Crystal & Space group & Case & Theory & Remark & Energy relative to the R-3m order with 25% unlike pairs [meV/atom] \\
\hline
PtSSe & R3m, no. 160 & R3m site ordering, fraction of unlike pairs = 12% & HSE06+D3(BJ) & doubtful: it includes the strain energy of another functional's geometry & 3.552 \\